{"compound": "Cd5HgTe6", "space_group": "#156", "method": "DFT-PBE", "lattice constant a [Å]": 4.683, "lattice constant c [Å]": 23.04, "density [g/cm³]": 5.799, "mean distance to the nearest neighbour [Å]": 2.870}
{"compound": "LaBiIn2O6", "space_group": "#155", "method": "hybrid DFT (HSE06)", "computed smallest direct gap [eV]": 3.121}
{"compound": "rock-salt YBi", "space_group": "Fm-3m", "method": "PW91", "density of states within about 0.2 eV of the Fermi level [states/eV per atom]": 0.149}
{"compound": "MoS2", "system": "two-dimensional structure, both in-plane lattice constants changed by +1.2%", "method": "DFT-PBE", "electron affinity [eV]": 4.51}
{"compound": "CoNiGe4", "space_group": "#166", "method": "SevenNet-l3i5 (machine-learned potential)", "remark": "without LO-TO splitting", "highest zone-center phonon frequency [cm-1]": 237}
{"compound": "Fe2Pt2Ni", "space_group": "#107", "method": "DFT-PBE", "remark": "doubtful: it includes the strain energy of another functional's geometry", "formation energy [eV/atom]": -0.07}
{"compound": "Mo2GaC MAX phase", "system": "-2.4% biaxial strain parallel to (0001)", "method": "LDA (VWN)", "computed band gap [eV]": 0.00, "experiment": "unstrained Mo2GaC (MAX phase, P63/mmc): band gap 0 eV (a metal, no gap)"}
{"compound": "ZrSnSe4", "space_group": "P-3m1", "method": "rVV10", "remark": "without LO-TO splitting", "highest zone-center phonon frequency [cm-1]": 240}
{"compound": "Sn2ZrTiO6", "space_group": "#123", "method": "DFT-PBEsol", "formation energy [eV/atom]": -2.31}
{"compound": "GeSi2", "space_group": "Imm2", "system": "+1.6% biaxial strain in the (001) plane", "method": "DFT (r2SCAN)", "volume [Å³/atom]": 21.3}
{"compound": "Ti4ZrSe10", "space_group": "P-3m1", "method": "DFT (LDA)", "density of states within about 0.4 eV of the Fermi level [states/eV per atom]": 0.328}
{"compound": "TaRuIrCo", "space_group": "Pmmm", "system": "-1.5% biaxial strain in the (100) plane, other dimensions held", "method": "PET-OMat-S (machine-learned potential)", "energy relative to the unstrained cell [meV/atom]": 11.87, "mean in-plane stress, positive in tension [GPa]": -9.372}